Calculated properties

tetragonal Cu₃PO₄ (#121) by HSE06 -> computed minimum direct band gap 1.66 eV, computed Eg (with SOC) 1.26 eV, computed Eg^dir (with SOC) 1.58 eV
Ba2CoO4 (Cmcm) by HSE06 -> computed minimum direct band gap 3.14 eV
cubic RbLi₃Ta₄O₁₂ (#204) by HSE06 -> computed minimum direct band gap 4.51 eV, computed Eg (with SOC) 4.33 eV, computed Eg^dir (with SOC) 4.33 eV
triclinic C₂₂H₃₆CuN₆O₁₂ (#2) by r2SCAN+rVV10 -> computed minimum direct band gap 1.80 eV